Simulation summary

LAK on r²SCAN geometries run on amorphous InGaZnO4, O atom (bonded to 2 In and 1 Ga; to 2 In and 2 Ga without the defect; 3.73 Å from the defect) at an O vacancy holding two H (charge +2; as one H on metal and a hydroxyl; the missing O was bonded to 2 In, 1 Ga and 1 Zn; nearest metals In at 2.0 Å, Zn at 2.1 Å, Ga at 2.3 Å, In at 2.8 Å and Zn at 3.2 Å) (remark: such values missed their lab check; a learned potential made the glass) finished: oxygen-17 quadrupolar coupling C_Q = 2.87 MHz